- the reaction ZrCp2Cl2* + AlI3* → ZrCp2Cl* + AlClI3* on Al-terminated D023-ZrAl3(110): RPBE//rev-vdW-DF2 (remark: this method puts whole depositions too far uphill) ΔE of reaction with adsorbates at infinite separation 0.63 eV
- adsorbed SiCl2OH splitting into adsorbed SiCl2 and OH on tetragonal MoSi2(110) with Mo/Si termination: r2SCAN+rVV10//rev-vdW-DF2 (remark: not checked against measurements) ΔE of reaction with adsorbates at infinite separation 0.23 eV
- clean monoclinic HfO2(-111) slab, Br atom (bonded to 2 Hf of the surface) of reacted Br2 (split into Br (on Hf) and Br (on O)), at a coverage of 0.76/nm²: r2SCAN ΔSCF on r2SCAN+rVV10 geometries (remark: its lab check passed, but had no case like this; other products may be lower) binding energy E_b of the bromine 3d5/2 level with respect to the vacuum level of the surface without adsorbates (calibrated to one measured line) 73.70 eV
- InGaZnO4 in P2/m, Sn on In's site next to a vacancy of In, Ga and Zn ordered in rows, charge -1, spin 1/2, on the In site with 6 O at a mean 2.19 Å and the In site with 6 O at a mean 2.19 Å, about C1 symmetry, nucleus: In with 6 O at 2.11 to 2.27 Å, 3.98 Å from the atom with the most spin: DD-PBE0 on HSE06 geometries ¹¹⁵In nuclear quadrupole coupling constant -143 MHz, net unpaired spin inside the atomic Voronoi polyhedron 0.000 electrons
- a-In–Ga–Zn–O with cation ratio In:Ga:Zn = 2:1:3, Zn atom (bonded to 4 O; 3.88 Å from the defect) at an O vacancy (charge 0; the missing O was bonded to 1 Ga and 2 Zn; nearest metals Ga at 1.4 Å, Zn at 1.5 Å, Zn at 2.1 Å, Zn at 3.1 Å and In at 3.5 Å): LAK on r2SCAN geometries (remark: such values missed their lab check; a learned potential made the glass) ⁶⁷Zn quadrupole coupling constant (C_Q) 14.0 MHz
- *(CH3)3CNH2 → *CH3C(CH2)(CH3)NH2 + *H on CH2CHCH2*-precovered Ir(111), 2.9 CH2CHCH2* nm⁻², 1.03 nm² surface supercell: rev-vdW-DF2 (remark: this method missed its lab check on clean surfaces' barriers) activation barrier relative to the adsorbed reactant 0.73 eV, ΔE_TS relative to the clean surface (gas-phase reference for both) 0.53 eV
- a-In–Ga–Zn–O with cation ratio In:Ga:Zn = 1:3:2, metal atom (of those within 4 Å) whose 1s level changes most at interstitial H (charge +1): HSE06 on r2SCAN geometries (remark: such values missed their lab check; a learned potential made the glass; some sites include a lasting rearrangement of the glass) max abs(C_Q) of ⁷¹Ga for 15 sites with Ga as that atom 36.7 MHz, site-to-site variation (1σ) in the magnitude of the ⁷¹Ga nuclear quadrupole coupling constant C_Q among 15 gallium sites 8.1 MHz
- Si–Si bond scission in SiF3-SiF3 (Si cluster model) by aqueous HF2⁻, 3 additional explicit water molecules, 1 M etchant, associative mechanism: ωB97M-V/SMD//B3LYP-D4 (remark: this method missed its lab check) 2-H-transfer TS4 electronic energy relative to the reactant asymptote -122.8 kJ/mol, electronic energy of the post-reaction complex with respect to the separated reactants -274.9 kJ/mol
- the reaction C2H2* → 2 CH* on Si/Ti-terminated C54-TiSi2(131) (axes a < b < c): harmonic transition-state theory on optB88-vdW//rev-vdW-DF2 (remark: the same calculation in rev-vdW-DF2 missed its lab check on barriers) log10(k_1/s⁻¹), forward step, T = 200 °C 2.1, log10(k_1/s⁻¹), forward step, T = 300 °C 4.0, log10(k_1/s⁻¹), forward step, T = 400 °C 5.4, log10 k_b (s⁻¹ per site, unit coverages) at 300 °C 2.0, log10 of the reaction probability per gas-surface collision at 300 °C 0.0
- ordered Hf0.5Zr0.5O2 in Pc, Ag substitutional on Hf, M_tot = 1 μ_B at q = -2, M_tot = 0 μ_B at q = -3: HISS (remark: such values missed their lab check) reorganisation energy λ for q = -2, starting at the q = -3 equilibrium geometry 1.18 eV, electron–phonon coupling strength (Huang–Rhys factor) in charge state -2, from the geometry of charge state -3 24, energy of the effective phonon mode at charge -2, 1D configuration coordinate for the -2/-3 transition 44 meV, reorganisation energy λ for q = -3, starting at the q = -2 equilibrium geometry 1.23 eV, electron–phonon coupling strength (Huang–Rhys factor) in charge state -3, from the geometry of charge state -2 27, energy of the effective phonon mode at charge -3, 1D configuration coordinate for the -2/-3 transition 40 meV
- 2H-molybdenum(IV) selenide in P63/mmc, Ag substitutional on Mo: DD-RSH-CAM (remark: not converged with the cell's size; less sure for a partly filled d or f shell) (+/0) thermodynamic transition level above the valence band edge 0.17 eV, (+/0) thermodynamic transition level below the conduction band edge 1.21 eV
- amorphous In-Ga oxide (In:Ga = 1:2), O atom (bonded to 1 In and 3 Ga; 3.88 Å from the defect) at an O vacancy (charge +2; the missing O was bonded to 2 In and 2 Ga; nearest metals In at 2.0 Å, Ga at 2.3 Å, Ga at 2.4 Å, In at 2.5 Å and In at 3.5 Å): r²SCAN (remark: such values missed their lab check; a learned potential made the glass) ¹⁷O NMR quadrupolar coupling parameter C_Q 2.92 MHz, EFG asymmetry parameter η 0.63